DFT results

Task: estimate the PBEsol result for Si: the Si(001) surface with 1 Cl, 2 F and 1 H added, structure b639f7.
Answer: energy from the start -2.78 eV